Within DFT-r2SCAN, Hg2STe (No. 156) (-2% biaxial strain in the (0001) plane) is found to have an a-axis lattice constant of 4.340 angstrom, a length of lattice vector c of 14.73 angstrom, a calculated density of 7.753 g/cm³, a mean distance to the closest neighbouring atom of 2.650 angstrom, a shortest Te–neighbor distance in the first coordination shell of 2.784 angstrom and a longest Te bond length in the first coordination shell of 2.829 angstrom. Within DFT-r2SCAN, TaVWN3 (Amm2) is found to have an a-axis lattice constant of 2.808 angstrom, a length of lattice vector b of 2.863 angstrom, a length of lattice vector c of 14.80 angstrom, a calculated density of 12.78 g/cm³, a mean distance to the closest neighbouring atom of 2.151 angstrom and a shortest Ta–neighbor distance in the first coordination shell of 2.158 angstrom. PbSi4Ge5 (No. 119) (+2% biaxial strain in the (001) plane) was studied in DFT-r2SCAN, where its a-axis lattice constant equals 4.091 angstrom, its length of lattice vector c equals 28.27 angstrom, its calculated density equals 4.793 g/cm³, its mean distance to the closest neighbouring atom equals 2.464 angstrom, its shortest Si–neighbor distance in the first coordination shell equals 2.434 angstrom and its longest Si bond length in the first coordination shell equals 2.451 angstrom. Within DFT-r2SCAN, MgCdGa2Al2O8 (Imm2) (-2% uniaxial strain along [100]) is found to have an a-axis lattice constant of 5.741 angstrom, a length of lattice vector b of 5.974 angstrom, a length of lattice vector c of 8.494 angstrom, a calculated density of 5.223 g/cm³, a mean distance to the closest neighbouring atom of 1.947 angstrom and a shortest O–neighbor distance in the first coordination shell of 1.900 angstrom.